With r2SCAN+rVV10, we obtain for RbSb [P21/c] a theoretical energy band gap of 0.90 eV. In experiments on RbSb (phase not stated), the band gap is 0.88 eV.
Calculations on HgIn2Se3 [P3m1, trigonal] with r2SCAN+rVV10 yield a density ρ of 6.19 g/cm^3, a decomposition energy (negative if stable) of 126 meV/atom, a cohesion energy of 2.78 eV per atom and a DOS(E_F) of 0.02 per eV per atom.
With r2SCAN+rVV10, we obtain for BiMg2FeO6 [R3, rhombohedral] a density ρ of 6.12 g/cm^3, a decomposition energy (negative if stable) of 28 meV/atom and a cohesion energy of 4.80 eV per atom.
With derived from HSE06 and from a hydrogen-like model (on r2SCAN+rVV10's band mass), we obtain for Li on Zn's site in CdZn2Se3 [Cc] a depth of the dopant acceptor level from the nearest band edge of 0.08 eV.
Calculations on a (21-31)-oriented surface of Sr4SnO6 [R-3c, rhombohedral] with r2SCAN meta-GGA yield a surface energy of 1.09 J m-2.
Calculations on BaO3 [Aea2] with r2SCAN meta-GGA yield a r2SCAN electronic dielectric constant of 2.98.
With r2SCAN+rVV10, we obtain for Y5CuTe4 [I4/m, tetragonal] a minimum swap energy ΔE_swap over pairs of unlike atoms of -0.27 eV.
With r2SCAN meta-GGA, we obtain for SrAg9Zn2 [I4_1/amd, tetragonal] an average energy of a set of vacancies of 0.81 eV.
With RPBE, we obtain for the (10-10) surface of NiCuSb2 [P-3m1] a RPBE-calculated nitrogen adsorption energy ΔE_N* of 1.95 eV.
Calculations on Tl2ZnSnS4 [I-42m] with r2SCAN+rVV10 yield a density ρ of 6.16 g/cm^3, a decomposition energy (negative if stable) of 30 meV/atom and a cohesion energy of 3.37 eV per atom.
With r2SCAN meta-GGA, we obtain for Hf2FeSi2 [C2/m, monoclinic] a largest atom-resolved magnetic moment of 1.52 μ_B, a magnetization of 0.00 T, an abs(P(E_F)) of 0.00 % and an energy advantage of parallel spin alignment over the best alternative arrangement of -67 meV per magnetic atom.
Calculations on a neutral O vacancy in Ag2PbP2O7 [P-1] with HSE06 hybrid DFT yield a change in total cell magnetization due to one vacancy of 0.00 μ_B.
With r2SCAN meta-GGA, we obtain for a (10-10)-oriented surface of MnIr3 [P6_3/mmc, hexagonal] a workfunction of 4.91 eV.
Calculations on SrCu2GeS4 [I-42m, tetragonal] with HSE06 hybrid DFT yield a theoretical minimum vertical gap between the valence and conduction bands of 1.84 eV and a bandgap calculated with spin–orbit coupling (SOC) of 1.84 eV. As measured, SrCu2GeS4 (trigonal) has a band gap of 2.8 eV.
Calculations on orthorhombic LaGaO3 [Pnma] (start: HSE06) with GW (G₀W₀@HSE06) yield a theoretical energy band gap of 6.57 eV. In experiments on it, the band gap is 4.4 eV (orthorhombic perovskite).
Calculations on TaCo2Al5 [I4/mmm, tetragonal] with r2SCAN meta-GGA yield a density ρ of 6.70 g/cm^3, a decomposition energy (negative if stable) of 25 meV/atom, a cohesion energy of 4.84 eV per atom and a DOS(E_F) of 0.14 per eV per atom.
With r2SCAN meta-GGA, we obtain for SrAs2P [C2/m] a volume of 24.5 A^3/atom.
Calculations on the (20-1) surface of CoNi7Si8 [P-1] (no spin) with r2SCAN meta-GGA yield a surface energy of 2.09 J m-2.
Calculations on SrCu3As2 [C2/m, monoclinic] with r2SCAN+rVV10 yield an elongation of the Wulff polyhedron of 1.05, a flatness of the Wulff construction of 1.096, an area fraction of the dominant facet family in the Wulff shape of 22 %, a weighted surface energy of the Wulff shape of 0.93 J m-2, a 5 nm particle formation energy of -0.380 eV per atom and an equilibrium morphology sphericity of 0.94.
Calculations on TiTaN [P3m1, trigonal] with r2SCAN meta-GGA yield a magnetic moment of 0.00 μB/atom.
With r2SCAN meta-GGA, we obtain for PdCrTe4 [P2/m, monoclinic] a largest atom-resolved magnetic moment of 3.04 μ_B, a magnetization of 0.00 T, an abs(P(E_F)) of 0.00 % and an energy advantage of parallel spin alignment over the best alternative arrangement of -22 meV per magnetic atom.
With r2SCAN meta-GGA, we obtain for NiGa2Se4 [I-4, tetragonal] (non-spin-polarized) a density ρ of 5.34 g/cm^3, a cohesion energy of 3.40 eV per atom and a DOS(E_F) of 1.161 per eV per atom.
Calculations on SrCr2O7 [P4_2/nmc, tetragonal] with HSE06 hybrid DFT yield a theoretical minimum vertical gap between the valence and conduction bands of 3.95 eV.
With evGW0, we obtain for BiScO4 [P2/c, monoclinic] a theoretical energy band gap of 3.17 eV.